Simulation summary

NiS2O6 (R3) | HSE06 | calculated E<sub>g</sub> 4.9 eV